Computed values

compound; case; method; remark; distance from Zr to its nearest bonded O neighbour [Å]; longest Zr–O bond length [Å]; d(Zr–Cl_ads) [Å]
OH-terminated m-ZrO₂(-111) (4.5 bridging OH nm⁻²); "surface Zr atom (bonded to 6 O, and to Cl of the adsorbate; 1.5 Å below the adsorbate-free surface's top heavy atom) beside intact adsorbed SiH2Cl2, 0.75 nm⁻² coverage"; r2SCAN+rVV10; "at best metastable, as a reacted form is lower; a bond of the surface opens"; 2.04; 2.32; 2.83